Computed values

| formula | symmetry | theory | volume [Å³ per atom] |
|---|---|---|---|
| tetragonal MoSnTi$_{2}$ | P4/mmm | optB86b-vdW | 17.1 |
| orthorhombic HfNY$_{2}$ | Immm | GGA-PBEsol | 21.3 |